Calculations on K2BiCu3F12 (R-3m) with HSE06 hybrid DFT yield a theoretical gap of one spin of 5.64 eV. With r2SCAN+U, we obtain for cubic PuO$_2$ (Fm$\bar{3}$m, no. 225) an electrons per atom (filled shells, Pu 6d) of 1.3, a band centre from the valence band top (filled shells, Pu 6d) of -3.54 eV, an electrons per atom (filled shells, Pu 5f) of 4.7, a band centre from the valence band top (filled shells, Pu 5f) of -1.21 eV, an electrons per atom (filled shells, O 2p) of 4.7 and a band centre from the valence band top (filled shells, O 2p) of -2.59 eV. Calculations on monoclinic KTlSnTe$_2$ (C2/m, no. 12) with r2SCAN+rVV10 yield an electrons per atom (filled shells, K 3p) of 6.0, a band centre from the valence band top (filled shells, K 3p) of -14.74 eV, an electrons per atom (filled shells, Tl 6s) of 1.9, a band centre from the valence band top (filled shells, Tl 6s) of -5.50 eV, an electrons per atom (filled shells, Tl 6p) of 1.2 and an electrons per atom (filled shells, Sn 5s) of 1.8. Calculations on Sc2ZrO (Cmmm) with r2SCAN meta-GGA yield an interband ε2 (3 eV) of 11 and an interband ε2 (5 eV) of 5.8. Calculations on orthorhombic MoTe$_2$ (Cmce, no. 64) with r2SCAN+rVV10 yield an electrons per atom (filled shells, Mo 4d) of 5.4, a band centre from the valence band top (filled shells, Mo 4d) of -2.25 eV, an electrons per atom (filled shells, Te 5s) of 1.8, a band centre from the valence band top (filled shells, Te 5s) of -11.28 eV, an electrons per atom (filled shells, Te 5p) of 4.1 and a band centre from the valence band top (filled shells, Te 5p) of -3.01 eV. Calculations on rhombohedral NaSn$_2$As$_2$ (R$\bar{3}$m, no. 166) with r2SCAN+rVV10 yield an interband ε2 (3 eV) of 15 and an interband ε2 (5 eV) of 8.9. With r2SCAN meta-GGA, we obtain for monoclinic YCuSnSe$_3$ (P2$_1$/m, no. 11) a theoretical band gap of 1.2 eV. With r2SCAN meta-GGA, we obtain for tetragonal HfV$_4$Ru$_5$ (P4/mmm, no. 123) a states at the Fermi level per eV per atom of its element (Hf 5d) of 0.74, a states at the Fermi level per eV per atom of its element (V 3d) of 1.24 and a states at the Fermi level per eV per atom of its element (Ru 4d) of 0.54. With r2SCAN+rVV10, we obtain for rhombohedral CeHBr$_2$ (R3m, no. 160) a band centre from the valence band top (filled shells, Br 4p) of -3.65 eV. Calculations on La5Ir2Pt (Cmcm) with r2SCAN meta-GGA yield a states at the Fermi level per eV per atom of its element (La 5d) of 0.68, a states at the Fermi level per eV per atom of its element (La 4f) of 0.059, a states at the Fermi level per eV per atom of its element (Ir 5d) of 0.094 and a states at the Fermi level per eV per atom of its element (Pt 5d) of 0.060. Calculations on tetragonal Ag$_2$FeF$_6$ (P4$_2$/mnm, no. 136) with r2SCAN+U yield a formation energy of -1.9 eV per atom. Calculations on NiRh4Pt3 (I4/mmm) with r2SCAN meta-GGA yield a states at the Fermi level of 1.24 per eV per atom. With HSE06 hybrid DFT, we obtain for trigonal SrZnBiH (P3m1, no. 156) a theoretical band gap of 1.1 eV. Calculations on C14H20N2S2 (P-1) with r2SCAN+rVV10 shifted to the HSE06 gap yield an onset of direct absorption at 1 per μm of 4.26 eV, a theoretical onset above band gap of 0.19 eV, an onset of direct absorption at 10 per μm of 4.42 eV, a direct absorption at 589 nm of 0.00 per μm and an efficiency of an ideal solar cell 0.5 μm thick by direct absorption of 0.0 %. Calculations on hexagonal LaPd$_6$P$_4$ (P$\bar{6}$m2, no. 187) with r2SCAN meta-GGA yield an absorption of a small sphere in water (400 to 700 nm) of 18 μm²/μm³ and an absorption of a small sphere in water (700 to 1350 nm) of 6.9 μm²/μm³. With r2SCAN meta-GGA, we obtain for orthorhombic NH$_4$LiSO$_4$ (Pna2$_1$, no. 33) a quadrupole coupling size (N) of 0.375 MHz, a highest NQR line (N) of 0.374 MHz, a field gradient Vzz (S) of -0.54 ×10²¹ V/m², a field gradient's asymmetry (S) of 0.67, a quadrupole coupling size (S) of 0.908 MHz and a highest NQR line (S) of 0.486 MHz.